DD-PBE0 on HSE06 geometries predicts that the Sn_{Si}–Co_{i} complex in elemental silicon-I (charge +1, spin 1, about C2v symmetry, nucleus: Si with 4 Si at 2.35 to 2.36 Å, 4.53 Å from the atom with the most spin, mean of 4 alike) has a net spin on the atom (in its Voronoi cell) of 0.011 electrons.